Compound	Symmetry	System	Method	Surface formation energy [J m-2]
stannite Cu₂HgSiTe₄	-	(102) facet	r2SCAN+rVV10	0.48
orthorhombic Mo₃Ti	Immm, no. 71	(112) facet	r²SCAN	2.78
monoclinic Mo₅Ti	C2/m, no. 12	(111) facet	r²SCAN	3.11
tetragonal sodium niobate	P4/mbm, no. 127	(100) facet	r²SCAN	0.97
tetragonal Al₂AsSb	I4̄2d, no. 122	(102) facet	r2SCAN+rVV10	0.85
orthorhombic Cu₄Si₄Y₃	Immm, no. 71	(121) facet	r²SCAN	1.39
monoclinic Hf₃O₈Sn	P2, no. 3	(010) facet	r²SCAN	1.48
orthorhombic LaMnSi₂	Cmcm, no. 63	(010) facet	r²SCAN	1.47
monoclinic O₆Si₂Zr	C2/c, no. 15	(111̄) facet	r²SCAN	1.00
tetragonal Mn₂NbNi₉	P4/mmm, no. 123	(113) facet	r²SCAN	2.24
tetragonal CuGe₂Hf	P4/nmm, no. 129	(001) facet	r²SCAN	1.78
monoclinic O₇Rb₂Se₂	C2/c, no. 15	(010) facet	r²SCAN	0.19
CuGeAs2	I-42d	(110) surface	r²SCAN	0.71
tetragonal Cu₂O₂Ra	I4₁/amd, no. 141	(103) facet	r²SCAN	0.66
cubic FeNi₃Se₄	P4̄3m, no. 215	(110) facet	r²SCAN	0.52
tetragonal AsCuGeTi	P4/nmm, no. 129	(112) facet	r²SCAN	1.07